DFT results

## aminated monoclinic HfO2(001), with 3.8 bridging NH2 and 3.8 bridging OH per nm², then modified (NH2 replaced by Cl: 3.8 per nm²), recoil ejection of HfCl from the surface, one trajectory at a recoil energy of 14.53 eV, collective outward-normal kick to HfCl including bridging ligands, 5 Hf-O and 1 Cl-Hf surface bonds, Hf 2.26 Å below the highest atom, 1.06 nm² cell, 0 K
r2SCAN molecular dynamics results
remark: may be off, as the trajectory didn't conserve energy well
potential energy gain after 14.8 fs: 1.62 eV
potential energy gain after 31.3 fs: 3.73 eV
potential energy gain after 49.3 fs: 5.99 eV
potential energy gain after 71.8 fs: 8.15 eV
potential energy gain after 98.8 fs: 8.74 eV
potential energy gain after 132.25 fs: 9.35 eV